transition-state theory on r2SCAN+rVV10 run on clean Ru(0001), reaction Ru(PhEt)(Et-chd) → Ru(PhEt)* + Et-chd* (Ru(PhEt)(Et-chd) = (1-ethyl-1,4-cyclohexadiene)(ethylbenzene)ruthenium) at a full inhibitor layer of butylphosphonic acid (bound by BuPO3H2 → PC4H10O3* + ½ H2; 5.7 per nm²), less one molecule per cell,, 1.57 nm² cell, gas at 10 Pa (remark: not checked against measurements; from a constrained structure, not a true saddle; the inhibitors move aside, over an unknown barrier; the reference layer relaxed to a lower form; with estimated vibrations) finished: log10 of the prefactor of the reaction from the adsorbed state in s⁻¹ at 250 °C = 15.0, log k (base 10, k in s⁻¹) for the surface reaction from the adsorbed state at 250 °C = -57.7
transition-state theory on r2SCAN+rVV10 run on amorphous SiO2 with a methylated surface, used as a model of SiOCH, having 2.8 Si-CH3 and 1.4 OH per square nanometer, reaction O-H* + Hf(NMe2)4 → O-Hf(NMe2)3* + HNMe2 (Hf(NMe2)4 = tetrakis(dimethylamido)hafnium) at a full inhibitor layer of butylphosphonic acid (bound by BuPO3H2 + OH* → PC4H10O3* + H2O; 0.7 per nm²), 1.45 nm² cell, gas at 10 Pa (remark: not checked against measurements; from a constrained structure, not a true saddle; one patch of a glass that a learned potential made; the slab may have a lower form; the top may be a constrained point on the way into the layer; with estimated vibrations) finished: log10 of the prefactor of the reaction from the adsorbed state in s⁻¹ at 250 °C = 9.9, log k (base 10, k in s⁻¹) for the surface reaction from the adsorbed state at 250 °C = 5.4